We ran DFT (PBEsol) on Co1 Mg1 Sn1 in P4/nmm, tetragonal (lattice fixed to that of MgCoGe) and found that its density of states within about 0.2 eV of the Fermi energy is 0.463 states/eV per atom, its c11 is 254.4 GPa, its c12 is 142.8 GPa, its c13 is 94.21 GPa, its c33 is 258.6 GPa and its c44 is -6.33 GPa.
We ran mBEEF on Sr2Sn2Bi in Cmmm and found that its density of states within about 0.2 eV of the Fermi energy is 0.336 states/eV per atom.
We ran rMS-RPBEl on Sn1 Te2 in P6_3mc, hexagonal (+1.5% [0001] uniaxial strain) and found that its computed VBM–CBM gap is 0.00 eV.
We ran DFT (PBEsol) on alpha-B in R-3m (-0.8% uniaxial strain along [11-20]) and found that its directionally averaged hole effective mass (harmonic mean) is 0.275 m_e, its strain-induced change in total energy is 0.854 meV per atom and its applied uniaxial stress (σ > 0 for tension) is -3.711 GPa. As measured, unstrained B (β-rhombohedral, R-3m) has a hole mass of 1.8 m_e.
When an ultrathin sheet of In1 Se1 (+1.6% uniaxial strain along the shortest lattice vector, other dimensions fixed) is calculated with vdW-DF-C09 (remark: doubtful), the directionally averaged hole effective mass (harmonic mean) is 3.772 m_e.
We ran DFT (r2SCAN) on Fe5Ge2 in Ibam (+2% biaxial strain in the (001) plane) (remark: doubtful: it relaxed to a cell whose proportions differ from the given one's by over 8%) and found that its net magnetic moment μ is 1.87 μB per atom.
When Hf2Cu2PbSiAs2 in P-4m2 is calculated with DFT (PBEsol), the formation energy from the elements is -0.35 eV atom⁻¹.
We ran PET-MAD-S 1.6 (machine-learned potential) on Ag5 Ge1 in Amm2, orthorhombic and found that its bulk modulus is 87 GPa.
When Cs2 K2 P1 Sb3 Zn4 in Cm, monoclinic (+1.6% [001] uniaxial strain) is calculated with DFT (PBEsol), the strain-induced change in total energy is 1.694 meV per atom and the applied uniaxial stress (σ > 0 for tension) is 1.120 GPa.
We ran PET-OMAD-S (machine-learned potential) on okayamalite (Ca2B2SiO7) (uniaxial ε_[100] = +2%, ε_⊥ = 0) and found that its strain-induced change in total energy is 3.567 meV per atom and its applied uniaxial stress (σ > 0 for tension) is 5.582 GPa.
We ran DFT (r2SCAN) on Al3 As6 Ga2 In1 in P3m1, trigonal and found that its cell volume per atom is 23.7 Å3/atom.
When Fe1 Ir4 in R-3m, rhombohedral is calculated with N12, the net magnetic moment μ is 0.46 μB per atom.